{"formula": "BaCaZn", "case": "film with its surfaces parallel to the (100) planes, film thickness ~14 Å, plane indexed on the ordered lattice, Mg replacing the outermost Ca atoms", "xc": "DFT-HSE06", "theoretical band gap [eV]": 0.0}
{"formula": "Heusler ErAg2In (110) surface", "case": "film thickness 7.3 Å", "xc": "DFT-PBEsol", "theoretical band gap [eV]": 0.0}
{"formula": "La3ZnIn2 (110) surface", "sg": "P4/mmm", "case": "film thickness 8.0 Å", "xc": "r2SCAN+SOC", "theoretical band gap [eV]": 0.0}
{"formula": "LaRh2B2N (100) surface", "sg": "I4/mmm", "case": "film thickness 5.8 Å", "xc": "DFT-r2SCAN", "theoretical band gap [eV]": 0.0}
{"formula": "IrGaGe2", "sg": "Cmcm", "case": "(110) surface, 7.1 Å film", "xc": "DFT-HSE06", "theoretical band gap [eV]": 0.0}
{"formula": "Sr2NiCu3Si2", "sg": "P3m1", "xc": "SCAN+rVV10", "theoretical band gap [eV]": 0.0}
{"formula": "CdHg3ZnTe5 (100) surface", "sg": "Imm2", "case": "film thickness 6.8 Å", "xc": "DFT-HSE06", "theoretical band gap [eV]": 1.5}
{"formula": "Ba2Sc2Cu2Te3Se3", "sg": "Cm", "xc": "B3PW91", "theoretical band gap [eV]": 1.4}
{"formula": "MgNi2H3 (110) surface", "sg": "Cmce", "case": "film thickness 8.0 Å", "xc": "r2SCAN+rVV10", "theoretical band gap [eV]": 0.0}
{"formula": "silver bismuth tungstate", "sg": "C2/m", "xc": "r2SCANh", "theoretical band gap [eV]": 3.8}
{"formula": "Ca4AuSnN2", "sg": "Amm2", "case": "(110) surface, 5.7 Å film", "xc": "DFT-PBEsol", "theoretical band gap [eV]": 0.1}
{"formula": "CaZnSn", "case": "(001) film, about 8 Å thick (on the ordered crystal's own axes), with Cd for the outermost Ca", "xc": "DFT-HSE06", "theoretical band gap [eV]": 0.0}
{"formula": "Pt3Au2Cu2", "sg": "P-1", "xc": "HISS", "theoretical band gap [eV]": 0.0}
{"formula": "Fe2PVO7", "case": "(010) film, about 8 Å thick ({11-20} on the underlying hexagonal axes), with Se for the outermost O", "xc": "DFT-HSE06", "theoretical band gap [eV]": 1.2}
{"formula": "ZnCdIn2Ga2Se4Te4", "sg": "C2", "xc": "B3LYP", "theoretical band gap [eV]": 2.0}
{"formula": "PbSn2Te3 (010) surface", "sg": "Immm", "case": "film thickness 9.5 Å", "xc": "HISS+SOC", "theoretical band gap [eV]": 0.3}
{"formula": "ZrTa2C", "sg": "Cmmm", "case": "(100) surface, 7.2 Å film", "xc": "DFT (LDA)", "theoretical band gap [eV]": 0.0}
{"formula": "ordered Mg0.5Cd0.5I2", "sg": "P2/m", "xc": "TASK", "theoretical band gap [eV]": 3.3}
{"formula": "imiterite Ag2HgS2 (100) surface", "case": "film thickness 11.6 Å", "xc": "TASK", "theoretical band gap [eV]": 1.6}
{"formula": "V2MoAu", "sg": "P4/nmm", "xc": "DFT-r2SCAN", "theoretical band gap [eV]": 0.0}
{"formula": "Sc2Ni2Si", "sg": "C2/c", "xc": "DFT-r2SCAN", "theoretical band gap [eV]": 0.0}
{"formula": "ordered La2Br2.5Cl0.5 (010) surface", "sg": "C2/m", "case": "film thickness 4.0 Å", "xc": "DFT-r2SCAN", "theoretical band gap [eV]": 0.5}
{"formula": "NaAgF2", "sg": "C2/m", "case": "(100) surface, 5.4 Å film", "xc": "DFT-HSE06", "theoretical band gap [eV]": 3.8}
{"formula": "VMo4 (001) surface", "sg": "C2/m", "case": "film thickness 8.0 Å", "xc": "DFT-r2SCAN", "theoretical band gap [eV]": 0.0}
{"formula": "LiMnIrO6", "sg": "P312", "case": "(11-20) surface, 10.0 Å film", "xc": "DFT-HSE06", "theoretical band gap [eV]": 1.4}
{"formula": "Y2ZnIn (110) surface", "sg": "Fm-3m", "case": "film thickness 12.8 Å", "xc": "DFT (LDA)", "theoretical band gap [eV]": 0.0}
{"formula": "ordered GaSe0.5S0.5", "sg": "Cm", "xc": "DFT (LDA)", "theoretical band gap [eV]": 1.1}
{"formula": "Sn3SiGe", "sg": "R3m", "xc": "DFT-r2SCAN", "theoretical band gap [eV]": 0.0}
{"formula": "TiCo (100) surface", "sg": "Pnma", "case": "film thickness 5.2 Å", "xc": "DFT-HSE06", "theoretical band gap [eV]": 0.0, "expt.": "bulk TiCo (Pm-3m): band gap 0 eV (a metal, no gap)"}
{"formula": "La2Sc2Ge2C", "sg": "I4/mmm", "xc": "DFT-PBEsol", "theoretical band gap [eV]": 0.0}
{"formula": "Ta2Nb2Ru", "sg": "C2/m", "xc": "DFT-HSE06", "theoretical band gap [eV]": 0.0}
{"formula": "Sr2ScAg4Ge3", "sg": "P-4m2", "xc": "HISS", "theoretical band gap [eV]": 0.0}